With r²SCAN ΔSCF on r²SCAN+rVV10 geometries, we obtain for a Cl atom (bonded to 2 La of the surface; accepting 2 H bonds from O) of reacted HCl (split into Cl (on La) and H (on O)) on hexagonal La2O3(0001) hydroxylated to 10.0 OH groups/nm² (surface concentration Γ = 0.83 nm⁻²) (remark: not checked against measurements; one of several forms of this termination; the surface is metastable, as it has a lower form; other products may be lower; a little less sure, as it converged slowly) an E_B(Cl 2p3/2) − E_B(Cl 2p3/2, Cl bonded to H in HCl gas) of -5.68 eV and a final-state component ΔE_final of the Cl 2p3/2 shift from Cl bonded to H in HCl gas of -2.59 eV.

Calculations on an O atom (bonded to 3 Ga and 1 Zn at 1.96 to 2.01 Å) in amorphous In-Ga-Zn oxide (In:Ga:Zn = 1:4:1) (defect-free, quenched sample 5) with HSE06 on r²SCAN geometries (remark: such values missed their lab check; a learned potential made the glass) yield a ¹⁷O quadrupolar coupling constant C_Q of -2.86 MHz.